Within ωB97M-V//ωB97X-D3(BJ), the gas-phase dissociation Si5H12⁻ → Si(SiH3)3⁻ + SiH3 (remark: not checked against measurements) is found to have a dissociation energy at 0 K of 0.83 eV. Within ωB97M-V//ωB97X-D3(BJ), the gas-phase dissociation SiMe2(iPr)⁺ → SiMe2 + iPr⁺ (remark: not checked against measurements) is found to have a dissociation energy at 0 K of 3.52 eV. the gas-phase reaction RuFCl2⁻ → RuCl2 + F⁻ was studied in ωB97M-V//ωB97X-D3(BJ) (remark: not checked against measurements), where its dissociation energy at 0 K equals 3.50 eV. Within ωB97M-V//ωB97X-D3(BJ), the gas-phase dissociation InH2F⁻ → InH2 + F⁻ (remark: not checked against measurements) is found to have a dissociation energy at 0 K of 2.61 eV. the gas-phase reaction Ti(NH2)3⁻ → Ti(NH2)2⁻ + NH2 was studied in ωB97M-V//ωB97X-D3(BJ) (remark: not checked against measurements; a ground state's spin is unsure; spin-contaminated; more diffuse functions might bind the anion more; the ion is at best metastable), where its dissociation energy at 0 K equals 3.51 eV. the unimolecular decomposition of the free WH2F3 cation to F + WH2F2⁺ was studied in ωB97M-V//ωB97X-D3(BJ) (remark: not checked against measurements), where its dissociation energy at 0 K equals 4.35 eV. the gas-phase dissociation Ge(vinyl)3⁻ → Ge(vinyl)2⁻ + C2H3 was studied in ωB97M-V//ωB97X-D3(BJ) (remark: not checked against measurements), where its dissociation energy at 0 K equals 2.97 eV. the gas-phase dissociation SiI(OMe)⁻ → SiI + OCH3⁻ was studied in ωB97M-V//ωB97X-D3(BJ) (remark: not checked against measurements), where its dissociation energy at 0 K equals 3.97 eV.